First-principles data

A surface Mo atom (bonded to H and 10 Mo; level with the adsorbate-free surface's top heavy atom; one of 3 alike) beside reacted HI (split into I (on Mo) and H (on Mo)) on adsorbate-free Mo(110) (adsorbed at a surface density of 0.89 × 10¹⁴ per cm²) was studied in r²SCAN on r²SCAN+rVV10 geometries (remark: other products may be lower), where its net Bader charge of the molybdenum atom in the ground state equals 0.08 e and its Bader charge on core-ionised Mo, counting the hole's positive charge equals -0.35 e.